DFT results

| compound | symmetry | case | theory | remark | result |
|---|---|---|---|---|---|
| SiCl-elimination step cyclo[CH(SiCl)CHCHCHCH]* → (Cp)* + SiCl* on a Sc/Si-terminated ScSi(010) slab (cell axes ordered c < a < b) | - | - | harmonic transition-state theory on RPBE//rev-vdW-DF2 | a bond is so stretched that an adsorbate may be little more than its pieces; the path may rise further; only an estimate, as no saddle converged | log10 of the reverse rate coefficient in s⁻¹ per surface site at 300 °C, for unit coverages of the reacting species -9.7 |
| diamond(100)-(2×1) with 1 F per dimer carbon (2 per dimer) | - | etch step (*C)2(*CF)CF + HF(g) → (*C)(*CF)CF2 + *CH (HF breaking the C-C back bond), cell area 1.01 nm² | r²SCAN+rVV10 | charges from the smooth valence density | total QTAIM charge of the gas-derived atoms at the transition state -0.11 e; sum of the Bader charges of the atoms from the gas phase (products adsorbed) -0.61 e |
| molybdenum nitride (MoN) | Pnma, no. 62 | K diffusing by the vacancy mechanism, on the Mo site, paired with a V_Mo, axes b < c < a | RPBE on r²SCAN geometries | not checked against measurements; the perfect host can distort, which makes this less sure; a structure wasn't relaxed in its final electronic state | E_b(solute–vacancy), with E_b > 0 for attraction 0.87 eV |
| In-Ga-O in the amorphous phase (In:Ga at. ratio 2:1) | - | O atom (bonded to 3 In and 1 Ga; 2.79 Å from the defect) at an O vacancy holding one H (charge -1; as H on metal; the missing O was bonded to 2 In and 2 Ga; nearest metals In at 1.9 Å, Ga at 2.1 Å, In at 2.2 Å, Ga at 2.3 Å and Ga at 3.4 Å) | r2SCAN meta-GGA | not checked against measurements; a learned potential made the glass; it may ionize in a larger cell; metals trap two of the electrons, and in HSE06 such forms are almost never as stable as charge +1; includes a lasting rearrangement of the glass; without the cell's charged background, about 0.2 eV higher per unit of positive charge; with the core hole its sign may differ | initial-state O 1s binding energy relative to the average for oxygen in the defect-free film 0.47 eV; initial-state oxygen 1s core-electron binding energy minus that of the same atom without the defect -0.04 eV |
| (0001)-oriented β-Si₃N₄ with 6.0 NH₂ and 6.0 NH surface species per nm² | - | band of the C-H stretch of CH bonded to two C and Ru (5 modes per cell) at the reacting site after the step N-H* + RuCp2 → N-Ru(C5H5)* + CpH, 1.5 nm² surface cell | DFT (PBEsol) | the product may have lower forms | mean bond distance of the stretching bonds 1.092 angstrom |
| the gas-phase ligand exchange MoBr4 + BCl3 → MoBr3Cl + BBrCl2 | - | - | ωB97X-D3(BJ) | - | length of the reacting Mo–Br bond in the first reactant 2.36 angstrom; Mayer bond order of the reacting Mo-Br bond in the first reactant 1.17; Mo Hirshfeld charge (first reactant) 0.49 e; reacting B-Cl bond distance in reactant 2 1.74 angstrom; Mayer bond index for the B-Cl bond that reacts in the second reactant 1.33; Hirshfeld charge at the B center of the second reactant 0.16 e |
| HfZrO4 | Pc | F on O's site, on the O site with 1 Hf + 2 Zr neighbours at a mean 2.11 Å, net spin 1 μB at charge 0 and 0 μB at charge -1 | r2SCAN meta-GGA | one charge would lose its carrier to a band; such energies were too low in their lab check | E_abs for electron photoemission to the conduction band from q = -1 (vertical) 1.13 eV |
| short-circuited Mo(110)/ZrO₂(001)/Mo(110) capacitor with a polar Pca2_1 film | - | 8 cation planes thick, bcc Mo strained to fit the film, abrupt single-domain model, polarization counted from cubic fluorite, with 1 O removed for each outermost cation at its top interface, at the top electrode | LDA on r²SCAN+rVV10 geometries | the same calculation in r2SCAN+rVV10 missed its lab check; a band edge may be pinned at the Fermi level; includes any change in the interface's bonding | Δφ_Bn on switching P from pointing toward the electrode to pointing away from it 0.62 eV |
| amorphous In-Ga-Zn oxide (In:Ga:Zn = 4:1:1) | - | In atom (neighbours O at 2.07, 2.15, 2.18 and 2.19 Å; H at 1.82 Å; nearest metal Zn at 2.88 Å; 1.82 Å from the defect) at an O vacancy holding one H (charge -1; as H on metal; the missing O was bonded to 3 In; nearest metals In at 1.4 Å, In at 2.2 Å, In at 2.6 Å, In at 3.6 Å and Ga at 3.8 Å) | HSE06 ΔSCF on r²SCAN geometries | not checked against measurements; a learned potential made the glass; metals trap two of the electrons, and in HSE06 such forms are almost never as stable as charge +1; includes a lasting rearrangement of the glass; without the cell's charged background, about 0.2 eV higher per unit of positive charge | In 3d chemical shift in binding energy, referenced to the average of all In sites in the defect-free film -0.17 eV |
| hydroxylated monoclinic HfO2(001), with 7.6 bridging OH per nm² | - | band of the bend of OH bonded to two Hf (the 2nd highest in wavenumber of 4 such; 2 modes per cell) at the reacting site before the step O-H* + (O)2HfCl2* → (O)3HfCl* + HCl (earlier: HfCl4 binds at O-H and loses Cl as HCl, then the grafted group loses Cl as HCl to another O-H; one surface proton had also moved), 1.1 nm² cell | r²SCAN+rVV10 | such values missed their lab check in r2SCAN+rVV10 | harmonic freq. (intensity-weighted avg.) 789 1/cm; harmonic wavenumber with deuterium substituted for hydrogen 589 1/cm |
| monoclinic Hf₀.₅Zr₀.₅O₂ (P21/c) alloyed with Sr and W at 6.25% and 6.25% of the metal sites, respectively | - | stress-free, Hf₁₄Zr₁₄Sr₂W₂O₆₄ SQS supercell, one configuration | r²SCAN+rVV10 | not checked against measurements | ⟨ε_∞⟩ 4.83 |
| elementary step chd* → cyclo[CH₂CHCHCHCHCH]* + H* on Rh(111) with coadsorbed F at 9.9 per nm² | - | 1.01 nm² cell, chd: 1,3-cyclohexadiene | harmonic transition-state theory on RPBE//rev-vdW-DF2 | any barrier to entering the layer is left out; may be too fast, as any rise to the separated fragments isn't counted | log10(reaction probability per collision from the gas) at 300 °C, site blocking by the layer ignored -3.1 |